Computed values

rVV10 run on plutonium triiodide (No. 63) finished: max. atomic spin moment ms = 4.974 Bohr magnetons
HSE12 run on Ti2FeRh5B2 (P4/mbm), neutral Fe-on-Ti antisite, 40-atom cell finished: N(E) within ~0.4 eV of EF = 0.152 states/eV per atom, spin polarization P close to the Fermi level = 20.70 %, total spin moment per cell = 23.5 Bohr magnetons, max. atomic spin moment ms = 3.749 Bohr magnetons
DFT (r2SCAN) run on B2NP (Pmn21), (100) surface, 4.3 Å film finished: CBM depth below vacuum = 5.00 eV
WC run on MgCu3Zn2 (P63/mmc), (10-10) surface, 3.6 Å film (remark: doubtful) finished: N(E) within ~0.2 eV of EF = 0.305 states/eV per atom
hybrid DFT (HSE06) run on Sc3Ag3Te2Se4 (No. 12) (remark: doubtful: it includes the strain energy of another functional's geometry) finished: mixing enthalpy with respect to P-3m1 ScAgTe2 and P-3m1 ScAgSe2 = 6.285 meV atom⁻¹
DFT (r2SCAN) run on Ti3AgS6 (titanium silver sulfide) (No. 148) finished: V/N = 19.6 Å³/atom
optPBE-vdW run on Ag2Ga2STe3 (No. 5), substitutional P impurity at the Te site (site 1 of 2), 1-in-12 replacement (remark: doubtful: the moment doesn't fit the electron count, so bands are partly filled on this k-mesh) finished: total spin moment per cell = 0.887 Bohr magnetons, max. atomic spin moment ms = 0.158 Bohr magnetons
r2SCAN+SOC run on Y2PtTe (R3m), (11-20) surface, 12.4 Å film finished: workfunction = 3.39 eV
vdW-DF2 run on intermetallic Mg5CuZn4 (No. 123), neutral vacancy on the Zn sublattice (8-fold site), 40-atom cell, chemical potentials of the pure elements (remark: doubtful: it includes the strain energy of another functional's geometry) finished: formation enthalpy = 0.12 eV
SCAN+rVV10 run on Rb6HgS4 (rubidium mercury sulfide) (No. 186), substitutional Br impurity at the S site (8-fold site), 1-in-16 replacement (remark: doubtful: the moment doesn't fit the electron count, so bands are partly filled on this k-mesh) finished: theoretical largest energy gap near the Fermi level = 1.725 eV, theoretical energy separation between the highest filled and lowest empty states = 0.000 eV
DFT (r2SCAN) run on Sc4ZrN5 (scandium zirconium nitride) (No. 71), (010) surface plane, 6.7 Å thick film finished: N(E) within ~0.2 eV of EF = 0.172 states/eV per atom
DFT (r2SCAN) run on CaIrGaSn (Cmc21), (110) surface, 11.8 Å film finished: ⟨dNN⟩ = 2.665 Å, height difference between the highest and lowest nuclei in the film = 10.90 Å, shortest nearest-neighbor distance = 2.466 Å